Ru(0001) with a quarter monolayer of atomic oxygen adsorbed at hcp hollows in a (2×2) arrangement, surface O atom (bonded to 2 Ru, and to Si of the adsorbate; 0.5 Å above the adsorbate-free surface's top heavy atom) beside reacted Si2Cl6 (split into Cl4Si2 (on O and Ru) and 2 × Cl (on Ru)), coverage 0.99 per nm² / r2SCAN+rVV10 (remark: other products may be lower) / length of the shortest oxygen–ruthenium bond 2.11 Å / maximum O–Ru bond length 2.30 Å / O–Si(ads) bond length 1.62 Å
cleavage of C2H5* into CH3* and CH2* on γ-TiAl(110) terminated by Al / harmonic transition-state theory on rev-vdW-DF2 (remark: this method missed its lab check on barriers; a lower minimum than the products' lies just after the saddle) / log10 kb (s⁻¹ per site, unit coverages) at 300 °C -0.1
gas-phase reaction AlMe2Cl(py) → AlMe2Cl + pyridine, py: pyridine / PBE0-D3(BJ) / length of the Al-N bond to the dissociating ligand before dissociation 2.036 Å / overall Wiberg-Mayer bond order between the leaving ligand and the rest of the complex 0.42 / relaxed bond force constant k_relaxed for the bond that dissociates 119 N/m / QTAIM charge of the leaving ligand in the reactant 0.01 e / De to unrelaxed fragments 163 kJ/mol
amorphous Ga2O3, O atom (bonded to 3 Ga; 3.85 Å from the defect) at interstitial H (charge +1; as a hydroxyl; nearest metals Ga at 2.4 Å, Ga at 2.5 Å, Ga at 2.6 Å, Ga at 2.6 Å and Ga at 2.7 Å) / HSE06 on r2SCAN geometries (remark: such values missed their lab check; a learned potential made the glass) / ¹⁷O quadrupolar coupling constant C_Q 4.86 MHz
amorphous HfO2 bearing 6.7 OH groups per square nanometer, surface Hf atom (bonded to 6 O, and to Cl of the adsorbate; 1.4 Å below the adsorbate-free surface's top heavy atom) beside intact adsorbed TaCl5, coverage 0.84 per nm² / HSE06 ΔSCF on r2SCAN+rVV10 geometries (remark: its lab check passed, but had no case like this; one small patch, and a learned potential made the glass; its calibration, in a metal, may not carry over; a bond of the surface opens; less sure for a transition metal in a compound) / Hf 4f7/2 XPS binding energy referred to the vacuum level of the surface before adsorption and calibrated to a single measured peak 21.31 eV
low-density a-InGaZnO4 (ρ = 5.53 g/cm³), Ga atom (bonded to 5 O; 3.94 Å from the defect) at an O vacancy (charge 0; the missing O was bonded to 2 In and 1 Ga; nearest metals In at 1.5 Å, In at 2.0 Å, Ga at 2.9 Å, Ga at 3.2 Å and In at 3.2 Å) / r2SCAN meta-GGA (remark: not checked against measurements; a learned potential made the glass; with the core hole its sign may differ) / initial-state gallium 1s core-electron binding energy minus its mean value in the film without defects -0.29 eV / initial-state ΔBE(Ga 1s) vs. the same atom without the defect -0.08 eV
gas-phase dissociation BCl2(NHtBu)⁺ → BCl2 + NHtBu⁺ (rearranged) / ωB97M-V//ωB97X-D3(BJ) (remark: not checked against measurements) / energy of dissociation at 0 K 1.23 eV
H interstitial in an amorphous In-Zn mixed oxide (In:Zn = 1:3 by moles of metal), 153-atom sample no. 3 / HSE06 + transition-state theory with r2SCAN prefactors (remark: a learned potential made the glass; the activation energy is too high, to judge by measurements) / activation energy Ea for diffusion of the defect with charge +1 between 100 and 400 °C 1.48 eV / log10 of the diffusion pre-exponential factor D0 in cm²/s, charge state +1, 100 to 400 °C -1.0